With rev-vdW-DF2, we obtain for Al(acac)(CH₃)₂ on the Co(0001) surface (acac: acetylacetonate) a d_min(C–Co), adsorbate C to surface Co of 2.00 Å, a d_min(O–Co), adsorbate O to surface Co of 2.06 Å, an Al–C bond length in the adsorbate of 1.97 Å, a longest carbon-carbon bond length in the adsorbate of 1.51 Å, a maximum Al-O bond length within the adsorbate of 1.86 Å and a maximum C-O bond length within the adsorbate of 1.41 Å.